an isolated neutral Re–Tl atom pair (lowest electronic state found, relative to the separated-atom limit) was studied in scalar-relativistic Hartree-Fock (remark: not checked against measurements), where its interaction potential at an internuclear distance of 0.45 Å equals 7981.5 eV, its interaction potential at an internuclear distance of 0.5 Å equals 5545.5 eV, its interaction potential at an internuclear distance of 0.6 Å equals 2860.0 eV, its interaction potential at an internuclear distance of 0.7 Å equals 1594.5 eV, its interaction potential at an internuclear distance of 0.8 Å equals 929.6 eV and its interaction potential at an internuclear distance of 0.9 Å equals 561.2 eV.
Within scalar-relativistic PBE0, an isolated neutral Re–Ir atom pair (lowest electronic state found, relative to the separated-atom limit) (remark: not checked against measurements; lacks spin-orbit coupling, which matters here) is found to have an interaction potential at an internuclear distance of 1.8 Å of 0.394 eV and an interaction potential at an internuclear distance of 2 Å of -2.519 eV.
an isolated pair of neutral La and Re atoms (lowest electronic state found, relative to the separate atoms) was studied in scalar-relativistic r²SCAN (remark: not checked against measurements), where its interaction potential at an internuclear distance of 0.4 Å equals 8846.8 eV, its interaction potential at an internuclear distance of 0.45 Å equals 6135.5 eV, its interaction potential at an internuclear distance of 0.5 Å equals 4406.8 eV, its interaction potential at an internuclear distance of 0.6 Å equals 2419.3 eV, its interaction potential at an internuclear distance of 0.7 Å equals 1382.9 eV and its interaction potential at an internuclear distance of 0.8 Å equals 818.5 eV.